Simulation summary

θ-Al2O3, Al-site Mg, charge 0, spin 1/2, on the Al site with 6 O at a mean 1.93 Å, about C1 symmetry, nucleus: Mg with 6 O at 1.96 to 2.12 Å, part of the defect, 2.12 Å from the atom with the most spin; DFT-HSE06 (remark: HSE06, which gave the structure, may spread the hole too far; the isotropic part lacks core polarization); smallest-magnitude principal value of the ²⁵Mg hyperfine tensor: 1.32 MHz; intermediate-magnitude principal value of the ²⁵Mg hyperfine tensor: 2.08 MHz; magnesium-25 hyperfine interaction along the principal axis of strongest coupling: 2.09 MHz
MgO, Mg-site Pd, charge -1, spin 1/2, about D4h symmetry, nucleus: Mg with 6 O at 1.92 to 2.13 Å, 4.3 Å from the atom with the most spin, mean of 2 alike; DFT-HSE06 (remark: the isotropic part lacks core polarization); smallest-magnitude principal value of the ²⁵Mg hyperfine tensor: 0.43 MHz; intermediate-magnitude principal value of the ²⁵Mg hyperfine tensor: 0.50 MHz; magnesium-25 hyperfine interaction along the principal axis of strongest coupling: 0.50 MHz
β-Si3N4, Si-site C neighboring Si-site Mg, charge -1, spin 1/2, about C1 symmetry, nucleus: Mg with 4 N at 1.94 to 2.02 Å, part of the defect, 3.24 Å from the atom with the most spin; DFT-HSE06 (remark: the isotropic part lacks core polarization); smallest-magnitude principal value of the ²⁵Mg hyperfine tensor: 0.99 MHz; intermediate-magnitude principal value of the ²⁵Mg hyperfine tensor: 1.26 MHz; magnesium-25 hyperfine interaction along the principal axis of strongest coupling: 1.39 MHz
4H-SiC, Si-site Mg neighboring C-site N, 4H polytype, charge 0, spin 1/2, on the hexagonal site of C and the quasi-cubic site of Si, about C1 symmetry, nucleus: Mg with 3 C at 2.06 to 2.18 Å and 1 N at 2.07 Å, part of the defect, 2.18 Å from the atom with the most spin; DFT-HSE06 (remark: the isotropic part lacks core polarization); smallest-magnitude principal value of the ²⁵Mg hyperfine tensor: -1.12 MHz; intermediate-magnitude principal value of the ²⁵Mg hyperfine tensor: 9.02 MHz; magnesium-25 hyperfine interaction along the principal axis of strongest coupling: 9.09 MHz
rutile TiO2, Ti-site Mg neighboring a H interstitial, charge 0, spin 1/2, about C1 symmetry, nucleus: Mg with 6 O at 2.02 to 2.09 Å, part of the defect, 2.09 Å from the atom with the most spin; DFT-HSE06 (remark: this charge is never the stable one; the isotropic part lacks core polarization); smallest-magnitude principal value of the ²⁵Mg hyperfine tensor: 1.54 MHz; intermediate-magnitude principal value of the ²⁵Mg hyperfine tensor: 2.33 MHz; magnesium-25 hyperfine interaction along the principal axis of strongest coupling: 2.39 MHz